DFT results

monoclinic KAuI4 (P21/c), (001) surface plane, 20.3 Å film
functional: r2SCAN
ionization energy: 5.72 eV

CdHgTe2 (I-42d), (110) surface, 13.8 Å film
functional: HSE06
ionization energy: 5.51 eV

orthorhombic LuInO3 (Pnma), (100) surface plane, 11.4 Å film
functional: r²SCAN+D4
ionization energy: 6.05 eV

monoclinic Ca2PbBr6 (C2/m), 2D sheet, 2 layers
functional: HISS+SOC
ionization energy: 7.93 eV

trigonal LiCaGaF6 (P312), (11-20) surface plane, 10.2 Å film
functional: HSE06
ionization energy: 10.04 eV

Ga4AlN3P2 (C2), (100) surface, 3.8 Å film
functional: vdW-DF3-opt2
ionization energy: 4.92 eV

orthorhombic CsCNSe (Pnma), (010) surface plane, 6.3 Å film
functional: EV93
ionization energy: 4.90 eV

monoclinic Hf2ZrS2Se4 (C2/m), 2D sheet, 1 layer
functional: vdW-DF3-opt2
ionization energy: 5.98 eV

monoclinic LiMgCl2Br (P21/m), (001) surface plane, 9.0 Å film
functional: SG4
ionization energy: 7.66 eV

YScO3 (R-3), (10-11) surface, 13.6 Å film
functional: r²SCAN+D3(BJ)-ATM
ionization energy: 4.85 eV

tetragonal MgCu2GeSe4 (I-42m), (100) surface plane, 14.3 Å film
functional: BEEF-vdW
ionization energy: 6.06 eV

monoclinic K2CdSbH (P21/m), (010) surface plane, 4.8 Å film
functional: r2SCAN
ionization energy: 3.14 eV

Hf3S3Se2Te (Cm), sheet, 2 layers
functional: r²SCAN-L
remark: doubtful
ionization energy: 5.18 eV

MgSn4ZnO6, neutral Sn vacancy (site 1 of 4) in a sheet, 36-atom cell
functional: LDA
remark: doubtful
ionization energy: 4.75 eV

Sn2S3Se (P-1), sheet, 2 layers
functional: LDA
ionization energy: 6.66 eV

HgGeS, film with its surfaces parallel to the (11-20) planes, about 9 Å thick
functional: HSE06
remark: doubtful: this k-mesh is coarse for a metal
ionization energy: 5.09 eV

AgZnPO4 (I-4), (100) surface, 10.2 Å film
functional: HSEsol
ionization energy: 8.07 eV

K2CdSiTe4 (I-42m), (100) surface, 8.5 Å film
functional: r2SCAN
ionization energy: 5.59 eV

HfSe2 (R-3m), sheet, 1 layer
functional: SCAN+rVV10
ionization energy: 5.85 eV

tetragonal Ag2CdGeS4 (I-42m), (100) surface plane, 8.4 Å film
functional: r2SCAN
ionization energy: 6.08 eV

GdAlO3 perovskite (Pnma), (100) surface, 10.6 Å film
functional: HSE06
ionization energy: 7.19 eV

trigonal MgBe2P2 (P-3m1), (11-20) surface plane, 5.4 Å film
functional: BLYP
ionization energy: 4.74 eV

monoclinic ScIn3S6 (P21/m), (010) surface plane, 3.8 Å film
functional: HSE06
ionization energy: 7.12 eV

orthorhombic RbBaBr3 (Pmmn), (100) surface plane, 9.8 Å film
functional: HSE06
ionization energy: 6.78 eV